DFT results

Y₅Ru₂Pt (I4/mcm); r2SCAN; n(Y 4d) per atom summed over filled states: 2.0; normalized first moment of the occupied Y 4d projected density of states about EF: -1.94 eV; n(Ru 4d) per atom summed over filled states: 7.6; normalized first moment of the occupied Ru 4d projected density of states about EF: -1.99 eV; n(Pt 5d) per atom summed over filled states: 9.0; normalized first moment of the occupied Pt 5d projected density of states about EF: -3.33 eV
Ba₂SrIn₂O₆ (I4/mmm); r2SCAN; stiffness matrix element C11: 170 GPa; stiffness matrix element C12: 111 GPa; stiffness matrix element C13: 56.5 GPa; stiffness matrix element C33: 162 GPa; stiffness matrix element C44: 39.5 GPa; stiffness matrix element C66: 77.1 GPa
cobaltous carbonate (CoCO₃) (Cmcm); r2SCAN+U; net magnetic moment μ: 0.00 μB/atom
NaGa(CO3)2 (R-3); r2SCAN; in-plane electron effective mass m*ab: 0.75 m₀; electron effective mass along c: 1.7 m₀
NaUF₆ (Fm-3m); HSE06; computed smallest valence-to-conduction band separation at the same k-point: 4.35 eV
BaBi2Nb2O9 (Cmc21); r2SCAN shifted to the HSE06 gap; long-wavelength refractive index: 2.24; ε_inf: 5.04; index of refraction at 589 nm: 2.32; Δn(λ → ∞): 0.003; optical birefringence at 589 nm: 0.006; νd: 24
Li₂V₂(PO₄)₃ (P2₁/c); r2SCAN+U; cell volume per atom: 11.6 A^3/atom
La3AuGa3Ge2 (P-62m); r2SCAN; wavelength of the dip in reflectivity: 500 nm; dip reflectance: 55 %
ordered Mg₀.₅Hg₀.₅Se (I-42d); r2SCAN+rVV10; dE_g/dP: 56.0 meV/GPa; computed band gap volume deformation potential: -2.89 eV; computed direct-gap volume deformation potential aV: -2.89 eV; hydrostatic bulk modulus: 51.6 GPa
Mo₅FeRh₆ (Immm); r2SCAN; minimum Fe–Rh interatomic distance: 2.70 Å; minimum Mo–Rh interatomic distance: 2.71 Å; NN Mo–Mo separation: 2.72 Å
ScZrCS (P63mc); r2SCAN; minimum Zr–C interatomic distance: 2.32 Å; minimum Sc–C interatomic distance: 2.34 Å; minimum Sc–S interatomic distance: 2.67 Å
Ba3Mg9Zn2 (Immm); r2SCAN; principal component of the electric field gradient at the zinc site: 4.27 ×10²¹ V/m²; Zn quadrupolar asymmetry parameter ηQ: 0.10; magnitude of the Zn quadrupole coupling constant: 12.6 MHz; frequency of the uppermost Zn NQR line: 3.77 MHz
Ba₃Au₄Zn₇ (C2/m); r2SCAN; volume-specific absorption cross-section σ_abs/V of a small sphere in H₂O (400–700 nm): 20 μm²/μm³; volume-specific absorption cross-section σ_abs/V of a small sphere in H₂O (700–1350 nm): 5.1 μm²/μm³
Mo2Fe3Si (P63/mmc); r2SCAN; real part of the dielectric constant at a wavelength of 633 nm: -0.08; imaginary part of the dielectric function at 633 nm: 31
C₂₂H₂₄Cd₂N₁₀O₁₂S₂ (P-1); r2SCAN+rVV10; n(Cd 4d) per atom summed over filled states: 10; centre of gravity of the occupied Cd 4d states with respect to the top of the valence band: -6.34 eV; n(C 2p) per atom summed over filled states: 2.8; centre of gravity of the occupied C 2p states with respect to the top of the valence band: -4.68 eV; n(O 2p) per atom summed over filled states: 4.5; centre of gravity of the occupied O 2p states with respect to the top of the valence band: -3.22 eV
Nb₄RuIr₃ (Pmmm); r2SCAN; interband imaginary permittivity ε″ at 3 eV: 26; interband imaginary permittivity ε″ at 5 eV: 14